Simulation summary

MgCu2SiS2TeSe (P1)
functional: WC
mixing enthalpy with respect to C2 MgCu2SiS2Se2 and C2 MgCu2SiS2Te2: 5.688 meV/atom

MgCr2O5 (Cmcm), at the lattice parameters of MgV2O5
functional: PBEsol+DMFT
computed VBM–CBM gap: 0.00 eV